Task: estimate the HISS result for the Mg_Hf–H_i center in monoclinic HfO2 (P2_1/c) (M_tot = 1 μ_B at q = -2, M_tot = 0 μ_B at q = -3, metastable state at q = -2) (remark: one charge is never the lowest (negative U); the pair isn't bound at some charges; one vibration describes it poorly; such values missed their lab check).
Answer: Huang Rhys factor (charge -2, from the geometry of charge -3) 23, effective phonon energy (charge -2, along the -2/-3 configuration coordinate) 92 meV, Huang Rhys factor (charge -3, from the geometry of charge -2) 68 and effective phonon energy (charge -3, along the -2/-3 configuration coordinate) 49 meV

Q: What does PBEsol on HSE06 geometries give for the point defect Ir_Al in wurtzite AlN (charge 0, spin 1, about C3v symmetry, nucleus: Ir with 4 N at 2.06 to 2.07 Å, part of the defect and with the most spin)?
A: The net spin on the atom (in its Voronoi cell) is 1.084 electrons.

Q: What does LAK on r²SCAN geometries give for a Zn atom (bonded to 5 O; 3.26 Å from the defect) at an O vacancy (charge 0; the missing O was bonded to 2 In and 1 Zn; nearest metals Zn at 1.3 Å, In at 2.1 Å, In at 2.2 Å, Ga at 2.9 Å and Ga at 3.0 Å) in amorphous oxide with a metal composition of In:Ga:Zn = 2:1:3 (remark: such values missed their lab check; a learned potential made the glass)?
A: The quadrupole coupling C_Q of ⁶⁷Zn is 29.0 MHz.

Q: What does DD-r²SCAN give for the C_Si–F_O center in α-quartz SiO2 (P3_221) (M_tot = 0 μ_B at q = +1, M_tot = 1 μ_B at q = 0, metastable state at q = +1) (remark: it has rearranged away from the named sites; such values missed their lab check)?
A: The relaxation energy (charge +1, from the geometry of charge 0) is 2.77 eV, the Huang Rhys factor (charge +1, from the geometry of charge 0) is 45, the effective phonon energy (charge +1, along the +1/0 configuration coordinate) is 58 meV, the relaxation energy (charge 0, from the geometry of charge +1) is 2.18 eV, the Huang Rhys factor (charge 0, from the geometry of charge +1) is 31 and the effective phonon energy (charge 0, along the +1/0 configuration coordinate) is 65 meV.

Q: What does one-shot HSE06 on r²SCAN+rVV10 orbitals and geometries give for free-standing GeO2 in the rutile structure (P42/mnm, (110) slab, thickness = 6 cation layers) (2×1 cell, bare, 2 Al on Ge sites and 1 O vacancy per 36 Å² cell, dopants in the outermost cation layer) (remark: not checked against measurements; the k-mesh can miss a band edge)?
A: The ionisation energy (face near the dopants) is 7.63 eV, the ionisation energy (far face) is 8.36 eV, the electron affinity (face near the dopants) is 4.95 eV, the electron affinity (far face) is 5.68 eV and the theoretical band gap (counting any surface states) is 2.68 eV.

Q: What does PBE0-D3(BJ)/SMD//B3LYP-D4 with no outer waters give for the aqueous conversion of [Ce(C5HF6O2)(H2O)6]²⁺ (square antiprismatic, doublet, ligand bound by 2 carbonyl O) to [Ce(C5HF6O2)(H2O)7]²⁺ (capped square antiprismatic, doublet, ligand bound by 2 carbonyl O) (balanced by liquid water; ligand, in any protonation state: hexafluoroacetylacetonate) (remark: not checked against measurements)?
A: The standard Gibbs energy change at 25 °C is 6.2 kJ/mol.

Task: estimate the HSE06 result for W on Si's site in 3C-SiC (F-43m) (neutral, 2 unpaired electrons) (remark: from a small supercell, whose images affect the defect strongly).
Answer: on-site force constant of W (in any direction) 23.1 eV/Å²

Task: estimate the r²SCAN on r²SCAN+rVV10 geometries result for a surface Ge atom (bonded to 3 Ge, and to Si of the adsorbate; level with the adsorbate-free surface's top heavy atom) beside the adsorbed product of the step Ge-H* + SiH3(NiPr2) → Ge-SiH3* + HNiPr2 on Ge(100)-(2×1), with one H on each dimer atom (coverage 0.78 per nm²) (remark: the product may have lower forms).
Answer: Bader charge of Ge (ground state) -0.17 e and Bader charge of Ge (with the core hole, counting its charge) -0.66 e

Task: estimate the HISS result for the arsenic vacancy (V_As) close to the interface of indium-terminated InAs(001) with HfO2 (1.9 Å into the InAs from interface 1, the upper cation-terminated (001) face of InAs against HfO2, at a site bonded to 4 In, Fermi level at the VBM of InAs, against grey As) (remark: one site in one model; not converged with the cell's size; not checked against measurements).
Answer: formation energy (charge +1) 2.21 eV

Task: estimate the harmonic transition-state theory on RPBE//rev-vdW-DF2 result for CH3CH(CH3)NCHCHNC(CH2)CH3_ads → CH3C(CH2)NCHCHNC(CH3)CH3_ads + H_ads on aluminum-terminated NiAl(100).
Answer: log10 of the forward rate constant in s⁻¹ (200 °C) 9.4, log10 of the forward rate constant in s⁻¹ (300 °C) 10.1, log10 of the forward rate constant in s⁻¹ (400 °C) 10.5, log10 of the backward rate constant in s⁻¹ (300 °C, per site at unit coverages) 8.5 and log10 of the reaction probability per collision from the gas (300 °C) 0.0

Q: What does LC-ωPBE-D3(BJ)/SMD//B3LYP-D4 give for wet-etch cleavage of the Si-C bond of SiF3-CF3 by HF2⁻ in water (cluster stand-in for an as-deposited or plasma-exposed low-k film) (3 extra explicit H2O, [etchant] = 1 M, associative pathway) (remark: this method missed its lab check)?
A: The Gibbs energy of the first intermediate relative to the separated reactants (adduct, 25 °C) is -65.9 kJ/mol, the Gibbs energy of the second transition state relative to the separated reactants (Si-F forms and 2 H transfers, 25 °C) is -55.5 kJ/mol, the Gibbs energy of the second intermediate relative to the separated reactants (adduct, 25 °C) is -90.1 kJ/mol, the Gibbs energy of the third transition state relative to the separated reactants (Si-C breaks and 2 H transfers, 25 °C) is 25.9 kJ/mol and the Gibbs energy of the product complex relative to the separated reactants (25 °C) is -197.5 kJ/mol.

Task: estimate the RPBE on rescaled r²SCAN geometries result for an unsupported 1.75-nm-thick nanosheet with (110) faces, made of HfN (Fm-3m) (number of atomic layers: 11, T: 300 K, transport axis: [001]) (remark: not checked against measurements).
Answer: ballistic conductance per width (Fermi level shifted by -0.2 eV) 17.4 G₀/nm, ballistic conductance per width (Fermi level shifted by -0.1 eV) 18.1 G₀/nm, ballistic conductance per width (Fermi level shifted by +0.1 eV) 19.4 G₀/nm and ballistic conductance per width (Fermi level shifted by +0.2 eV) 20.2 G₀/nm

Q: What does r²SCAN on HSE06 geometries give for the Sn_Ga–Zn_Ga center in ZnGaInO4 (P2/m) (row-ordered Ga/Zn, q = +1, S = 1/2, approximately C1 symmetry)?
A: The net spin on all the Ga atoms is -0.01 electrons, the net spin on all the In atoms is -0.01 electrons, the net spin on all the O atoms is 0.95 electrons, the net spin on all the Sn atoms is 0.00 electrons and the net spin on all the Zn atoms is 0.07 electrons.

Q: What does DD-PBE0 on r²SCAN+rVV10 geometries give for Bi-doped rutile TiO2 with 1 Bi replacing Ti and 1 interstitial H per 16 formula units (lowest in energy of the arrangements tried, cell shape and volume relaxed, space group P1) (remark: not checked against measurements; the rutile cell can't hold a distortion that may lower it)?
A: The theoretical band gap is 2.37 eV.

Task: estimate the ωB97M-V//r²SCAN+rVV10 result for the ligand transfer F* + AlCl(CH3)2 → Cl* + AlF(CH3)2, which hands Cl to a top Hf atom (originally bonded to 6 F; already with 1 Cl in place of as many F) on (100) surface of HfF4 (cell area 1.52 nm²) (remark: not checked against measurements).
Answer: adsorption energy before reaction (negative if bound) -1.86 eV, reaction energy (from the separated reactants to the separated products) 0.25 eV, reaction energy (from the separated reactants to the adsorbed products, before desorption) -1.40 eV and desorption energy of the gaseous product 1.65 eV

Q: What does r2SCAN give for the point defect As_O in monoclinic ZrO2 (P2_1/c) (4-coordinate O site, mean O–Zr bond length 2.21 Å, spin-only moments 0 μB (charge +5) and 1 μB (charge +4), charge +5 in a higher-lying local minimum) (remark: it has rearranged away from the named sites; one charge is never the lowest (negative U); an unsure charge correction; the host also self-traps holes; such energies were too low in their lab check)?
A: The vertical photoionization energy (hole release from charge +5) is 3.43 eV.

Q: What does ωB97X-D3(BJ) give for the first-order saddle point on the gas-phase addition pathway from VOCl3 + Si2H6 to V(SiH3O)(SiH3)Cl3 (on the singlet potential energy surface)?
A: The Si-Si distance (breaking bond) is 2.66 Å, the Si-Si Mayer bond order (breaking bond) is 0.41, the V-Si distance (forming bond) is 2.55 Å, the V-Si Mayer bond order (forming bond) is 0.60, the Si-O distance (forming bond) is 2.14 Å and the Si-O Mayer bond order (forming bond) is 0.38.

Q: What does HSE06 give for the Cd_Ga–Mn_Ga center in hexagonal GaN (charge +1, spin 1, about Cs symmetry, nucleus: Ga with 4 N at 1.92 to 2.03 Å, 3.2 Å from the atom with the most spin, mean of 2 alike)?
A: The quadrupole coupling eQVzz/h of ⁶⁹Ga is 25.8 MHz, the field-gradient asymmetry η is 0.19, the net spin on the atom (in its Voronoi cell) is 0.008 electrons, the net s spin on the atom (in its PAW sphere) is 0.003 electrons and the net p spin on the atom (in its PAW sphere) is 0.006 electrons.

Task: estimate the r2SCAN result for an O atom (bonded to 3 Ga; 1.90 Å from the defect) at interstitial H (charge -1; as a hydroxyl; nearest metals Ga at 2.3 Å, Ga at 2.5 Å, Ga at 2.6 Å, Ga at 2.7 Å and Ga at 2.9 Å) in amorphous In-Ga oxide (In:Ga = 1:5) (remark: not checked against measurements; a learned potential made the glass; metals trap two of the electrons, and in HSE06 such forms are almost never as stable as charge +1; includes a lasting rearrangement of the glass; without the cell's charged background, about 0.2 eV higher per unit of positive charge; with the core hole its sign may differ).
Answer: initial-state O 1s binding-energy shift (relative to its element's mean in the defect-free film) -0.72 eV and initial-state O 1s binding-energy shift (relative to the same atom without the defect) -0.93 eV

Task: estimate the PBEsol on r²SCAN geometries result for diffusion of interstitial palladium in Hf (P6_3/mmc) (remark: not checked against measurements).
Answer: solution energy at the highest saddle (against bulk Pd) 1.80 eV

Q: What does r²SCAN ΔSCF on r²SCAN+rVV10 geometries give for a Cl atom (bonded to Ir of the surface) of reacted MoCl5 (split into Cl4Mo (on Ir and O) and Cl (on Ir)) on Ir(111), with a quarter layer of O in fcc hollows (2×2) (coverage 0.98 per nm²) (remark: not checked against measurements; other products may be lower)?
A: The core-level Cl 2p3/2 binding-energy shift (relative to Cl bonded to H in gaseous HCl, after adding the adsorbate-free surface's work function) is -4.91 eV, the initial-state part of the Cl 2p3/2 shift (relative to Cl bonded to H in gaseous HCl, after adding the adsorbate-free surface's work function) is -0.39 eV and the final-state (screening) part of the Cl 2p3/2 shift (relative to Cl bonded to H in gaseous HCl, after adding the adsorbate-free surface's work function) is -4.52 eV.

Task: estimate the rev-vdW-DF2 result for adsorbed HCO on Ru(10-15) with preadsorbed CO at 8.9 per nm² (A = 1.35 nm²) (remark: the layer rearranges into a higher form than its reference, and a lower one may exist; the search may have missed a lower arrangement of the layer).
Answer: net Bader charge on the adsorbate -0.73 e, work function change on adsorption -0.10 eV and highest harmonic wavenumber of the adsorbate 2064 cm-1

Q: What does r²SCAN+rVV10//rev-vdW-DF2 give for the reaction Ti(CH3CH(CH3)O)4* → Ti(CH3CH(CH3)O)3(CH3C(CH3)O)* + H* on Si-terminated C54-TiSi2(111) precovered with 7.7 Cl per nm² (A = 1.82 nm²) (remark: the same calculation in rev-vdW-DF2 missed its lab check on clean surfaces' barriers; the surface itself rearranges; an adsorbed state may be short-lived; the layer rearranges into a higher form than its reference, and a lower one may exist; may include a further rebuilding of the surface)?
A: The activation barrier from the adsorbed reactant is 1.43 eV.

Q: What does r²SCAN-D4/SMD//B3LYP-D4 give for the reaction of Ti(OH)3-NH2 (a model cluster for the oxidized titanium nitride surface) with H2O2 in water that breaks the Ti–N bond without O–O cleavage (with 3 extra explicit water molecules and 1 M etchant, route where the new group first attaches to the metal) (remark: this method missed its lab check; in ωB97M-V/SMD it lies below a neighboring minimum, so is no barrier from that side; includes the metal's uptake of water; the metal may hold too few waters)?
A: The Gibbs energy of the third transition state relative to the separated reactants (H transfer, 25 °C) is -45.6 kJ/mol.